First-principles data

With Boltzmann equation in the hybrid HSE06, we obtain for orthorhombic SiPS (Pnma, orthorhombic) (temperature: 300) a mean lattice thermal conductivity at 300 K by the Boltzmann equation in HSE06 of 20.20 W/(m K), a lattice thermal conductivity in HSE06 at 300 K in the worst direction of 6.48 W/(m K), a ratio of the lattice thermal conductivity in HSE06 at 300 K in the best direction to that in the worst of 6.9, a mean width of the phonons, as a share of their frequency, in HSE06 at 300 K of 0.5 % and a share of the lattice thermal conductivity that is tunnelling between modes at 300 K by the Boltzmann equation in HSE06 of 0.72 %.
With r2SCAN with the gap of HSE06, with independent particles, we obtain for HfNbO3N (P21) a film's extinction coefficient k at 532 nm of 0.00 and a film's refractive index n at 532 nm of 2.57.